DFT results

We ran LDA on the point defect V_As (q = 0) (site 2 of 2) in rhombohedral Al7P5As2 (R3m) (56-site supercell) (remark: doubtful: the moment doesn't fit the electron count, so bands are partly filled on this k-mesh) and found that its total magnetization of the cell is 0.556 μB and its highest spin magnetic moment among all atomic sites is 0.116 μB. We ran vdW-DF3-opt1 on the (10-10) surface of LaAg3In2 (P63/mmc) (8.3 Å film) (remark: doubtful) and found that its density of states within about 0.2 eV of the Fermi energy is 0.519 states/eV per atom. When the (11-20) rhombohedral Ru3PtAl4 surface (R-3m) (10.5 Å thick film) is calculated with HSE, the calculated bandgap is 0.00 eV. We ran HSE on a neutral As-on-Ga antisite (next to 4 Sb) in Ga2Al5As2Sb5 (R3m) (42-atom cell, from the pure elements) (remark: doubtful: it includes the strain energy of another functional's geometry) and found that its energy of formation is 1.82 eV. We ran HISS on monoclinic Mn6Fe6Co2Ni (Cm) (remark: doubtful: the cells may be in different spin or electronic states, so their differences needn't come from the stated change) and found that its density of states within about 0.4 eV of the Fermi energy is 0.589 states/eV per atom. When tetragonal Cu4LaSb3O4S2Se2 (I4mm) is calculated with HSE, the calculated bandgap is 1.01 eV. When Au2HgO4 (I41/a) is calculated with MACE-MPA-0 (machine-learned potential), the enthalpy of formation is -0.30 eV per atom. We ran r²SCAN+rVV10 on tetragonal Pb3Sn2SSe4 (I4/mmm) and found that its mean atomic volume is 27.5 Å^3/atom.